DFT results

Hf₂S₅SeTi, two-dimensional (2D) nanosheet, in the Hf₂ZrS₅Se lattice
functional: SCAN
ionization potential: 6.42 eV

WSeTe, sheet, +1.5% uniaxial strain along a shortest lattice vector
functional: PBEsol
remark: doubtful
ionization potential: 5.35 eV

germanium phosphide, two-dimensional (2D) nanosheet, isotropic in-plane strain of +2.25%
functional: HSE06
ionization potential: 6.08 eV

bismuth chloride, two-dimensional (2D) nanosheet
functional: HSE06
ionization potential: 8.50 eV